Computed values

HSE gives P substituting for Si complexed with the Si vacancy (P_{Si}–V_{Si}) in hafnon (hafnium silicate) (charge 0, spin 1/2, about C1 symmetry, nucleus: Si with 4 O at 1.62 to 1.63 Å, 2.9 Å from the atom with the most spin) (remark: the isotropic part lacks core polarization) a ²⁹Si isotropic hyperfine coupling constant of -0.18 MHz and a b(²⁹Si) (A∥ = a + 2b) of -0.51 MHz.
DD-PBE0 on HSE06 geometries predicts that vanadium (V, which isn't a vacancy) on Si's site in 4H-SiC (P63mc) (4H polytype, charge -1, spin 1, on the quasi-cubic site of Si, about C3v symmetry, nucleus: Si with 4 C at 1.85 to 1.91 Å, 3.05 Å from the atom with the most spin, mean of 3 alike) (remark: the isotropic part lacks core polarization) has a ²⁹Si isotropic hyperfine coupling constant of -18.3 MHz and a b(²⁹Si) (A∥ = a + 2b) of -0.86 MHz.